Simulation summary

Task: estimate the r2SCAN+rVV10 with HSE06 band edges result for Sn substituting for Se in monoclinic As2Se3 (C2/m) (on the 4i site with 3 As neighbours at a mean 2.64 Å) (remark: such peaks were too low in GaN; this method missed its lab check on levels).
Answer: emission peak energy for radiative hole capture in charge state -2 0.39 eV

Q: What does optB88-vdW//rev-vdW-DF2 give for PFO(a) → PO(a) + F(a) on the Rh(211) facet (remark: the same calculation in rev-vdW-DF2 missed its lab check)?
A: The barrier height from the adsorbed reactant to the transition state is 0.73 eV.

Q: What does ωB97M-V without VV10//ωB97X-D3(BJ) give for gaseous RuF2Cl (name: chlorodifluororuthenium) (remark: not checked against measurements)?
A: The α_iso (static, electronic) is 8.29 Å³.

Task: estimate the PBEsol result for Si-doped monoclinic HfO2 (P21/c) with 6.25% of cation sites substituted (clamped to the polar phase's (001) plane at +2% biaxial strain, in its own lowest orientation, one quasi-random Hf30Si2O64 cell) (remark: not checked against measurements).
Answer: average low-frequency dielectric constant at constant strain 18.0, static relative permittivity perpendicular to the film, strain fixed, long and twofold axes in-plane 20.1, average high-frequency dielectric constant ε∞ 4.85, smallest principal component of the clamped static dielectric tensor 15.6, middle principal static relative permittivity at fixed strain 18.0 and largest principal static dielectric constant at fixed strain 20.3

Q: What does harmonic transition-state theory on RPBE//rev-vdW-DF2 give for BHCl2(a) → BCl2(a) + H(a) on the Ru(0001) facet?
A: The log10 of the forward rate constant in s⁻¹ at 200 °C is 12.2, the log10 of the forward rate constant in s⁻¹ at 300 °C is 12.5, the log10 of the forward rate constant in s⁻¹ at 400 °C is 12.7, the log₁₀(k_−1/s⁻¹), reverse step, per site with θ = 1 for each reacting adsorbate, T = 300 °C is 12.2 and the log10 of the reaction probability per gas-surface collision at 300 °C is 0.0.

Q: What does transition-state theory on optB88-vdW//r2SCAN+rVV10 give for tetrakis(dimethylamido)hafnium adsorbed on a full inhibitor layer of butanethiol (bound by BuSH → C4H9S* + ½ H2; 5.6 per nm²), less one molecule per cell, on clean TiN(100) surface (1.78 nm² cell) (remark: not checked against measurements; its electronic state is in doubt; the reference layer relaxed to a lower form; with estimated vibrations)?
A: The log10 of the first-order rate constant for molecular desorption in s⁻¹ at 150 °C is 10.4 and the log10 of the first-order rate constant for molecular desorption in s⁻¹ at 250 °C is 12.1.

Q: What does scalar-relativistic MP2 give for a pair of neutral Rb and Pb atoms in vacuum (lowest electronic state found, relative to the separate atoms) (remark: not checked against measurements; lacks spin-orbit coupling, which matters here)?
A: The V(r = 1.8 Å) is 14.81 eV, the V(r = 2 Å) is 7.509 eV, the V(r = 2.2 Å) is 3.760 eV, the V(r = 2.4 Å) is 1.511 eV, the V(r = 2.6 Å) is 0.125 eV and the V(r = 2.8 Å) is -0.658 eV.

Task: estimate the ωB97M-V//r2SCAN+rVV10 result for the reaction [C6H4N3]* + Ru(EtCp)2 → EtCp* + [C6H4N3]Ru(EtCp) (Ru(EtCp)2 = bis(ethylcyclopentadienyl)ruthenium) at a full inhibitor layer of benzotriazole (bound by benzotriazole + NH2* → C6H4N3* + NH3; 3.4 per nm²), less one molecule per cell, on a-Si3N4 with 4.3 NH2/nm² and 4.3 NH/nm² (1.16 nm² cell) (remark: not checked against measurements; from a constrained structure, not a true saddle; its edge-sharing tetrahedra may be unusually reactive; one patch of a glass that a learned potential made; the slab has a lower form).
Answer: transition-state energy relative to the separated reactants 4.30 eV and activation barrier from the adsorbed state 5.64 eV